DFT results

formula & system & functional & result \\
\hline
gaseous BiCl2 & - & PBE0-D3(BJ) & coordination bond length Bi-Cl, central atom to ligand 2.427 angstrom; q(Bi) of the central atom, IAO 0.76 e; Bader partial charge on the Bi centre 1.06 e \\
gaseous BiCl2(OtBu) & - & PBE0-D3(BJ) & coordination bond length Bi-Cl, central atom to ligand 2.446 angstrom; coordination bond length Bi-O, central atom to ligand 2.020 angstrom; q(Bi) of the central atom, IAO 1.26 e; Bader partial charge on the Bi centre 1.66 e \\
gaseous BiCl3 & name: bismuth trichloride & ωB97X-D3(BJ) & Bi–Cl distance (center to ligand) 2.405 angstrom; θ(Cl–Bi–Cl) 97 degrees \\